compound; symmetry; functional; result; experimental value
pyrochlore La₂Hf₂O₇; -; PET-OMat-S (machine-learned potential); cell volume per atom 14.3 A^3/atom; -
Cd2HgS2Se; P3m1; PBE; "second-order elastic constant C44 13.82 GPa; Poisson's ratio (Voigt–Reuss–Hill average) 0.356; longitudinal wave velocity of the polycrystalline aggregate 3.519 km/s; aggregate shear-wave velocity VS 1.661 km/s; elastic Debye temperature θD 184.5 K"; -
rock-salt PbTe; -; LDA; calculated direct band gap 0.666 eV; smallest direct gap = 0.32 eV (rocksalt, 300 K)
orthorhombic MnCoPtPd; Pmmm; PBE; ΔHf -0.13 eV/atom; -